Computed values

Compound, Symmetry, Case, Functional, Remark, Result
FeCoZn, -, "slab cut parallel to the (110) plane, thickness ≈ 10 Å", r2SCAN meta-GGA, -, magnetization M 1.44 Bohr magnetons per atom
C15 TiCo2, Fd-3m, "Cu substituting for Co, 1 in 16", DFT (PBEsol), -, DOS within ~0.4 eV of EF 1.383 states/eV per atom
Co3CuAl2, P4mm, "(110) surface, 5.9 Å film", r²SCAN+rVV10, -, magnetization M 0.79 Bohr magnetons per atom
LiTl2SbCl6, "C2/m, #12", "Sn_Sb, 1 of 4 replaced", DFT (PBEsol), -, total spin moment ms of the cell 1 μB; largest local spin magnetic moment μ_spin 0.276 μB
Rb2AgNiF6, "Fm-3m, #225", -, optB88-vdW, -, magnetization M 0.10 Bohr magnetons per atom
MnP4, "Cc, #9", "Sn_P (site 8 of 8), 1 of 32 replaced", r2SCAN meta-GGA, doubtful, total spin moment ms of the cell 1 μB; largest local spin magnetic moment μ_spin 1.506 μB
Nb2Se, "P4/nmm, #129", "free-standing 2D crystal, N = 3 layers", r2SCAN meta-GGA, -, WF 4.01 eV
YScIn2N4, "C2/m, #12", "Lu_Sc, 1 of 4 replaced", r2SCAN meta-GGA, -, length of lattice vector a 21.55 Å; cell parameter along the b axis 3.338 Å; lattice parameter c 5.786 Å; mean distance between the dopant and its 6 nearest neighbours 2.362 Å; change in cell volume per atom 0.906 %
MnHfF6, R-3, -, DFT (PBEsol), -, bulk modulus B 14 GPa
V2W5(001) surface, "C2/m, #12", 13.7 Å thick film, MACE-MPA-0 (machine-learned potential), -, specific surface energy 3.82 J/m^2
CuGePS, "R3m, #160", -, SevenNet-l3i5 (machine-learned potential), -, mean atomic volume 19.1 A^3/atom
LaIr4B4(001) surface, "P4_2/n, #86", 5.9 Å thick film, HSE06 hybrid DFT, doubtful: it includes the strain energy of another functional's geometry, specific surface energy 2.25 J/m^2